Formula, System, Functional, Remark, Result
reaction Co(iPr-dad)* → Co* + iPr-dad* on Al/Co-terminated CoAl(110), "iPr-dad: 1,4-diisopropyl-1,4-diazabutadiene", RPBE//rev-vdW-DF2, this method puts whole depositions too far uphill; may include the slab's own magnetism; the program warned about an electronic state, "energy change of the surface reaction, each species adsorbed on its own -0.55 eV"
a-WO3 with 4.1 OH/nm² (W native oxide model), "reaction O-H* + HfCpCl3 → O-Hf(C5H5)Cl2* + HCl (HfCpCl3 = trichloro(cyclopentadienyl)hafnium), 1.46 nm² surface unit cell", optB88-vdW//r²SCAN+rVV10, not checked against measurements; one patch of a glass that a learned potential made, reaction energy from the separated reactants to the adsorbed products -0.83 eV; ΔE_rxn (separated reactants → separated products) -0.73 eV; product desorption energy 0.10 eV
the reaction cyclo[C(C)CCHCHCH]* → CCHCHCHCC* on Rh(111), -, RPBE//rev-vdW-DF2, not checked against measurements, "energy change of the surface reaction, each species adsorbed on its own -0.63 eV"
bare Mo(110) surface, "reaction Mo(CO)6 → Mo(CO)6* (between the inhibitors) at a full inhibitor layer of C6H6 (bound by C6H6 → C6H5* + ½ H2; 2.6 per nm²), 1.54 nm² surface unit cell", optB88-vdW//r²SCAN+rVV10, "not checked against measurements; the inhibitors move aside, over an unknown barrier", reaction energy from the separated reactants to the adsorbed products -2.37 eV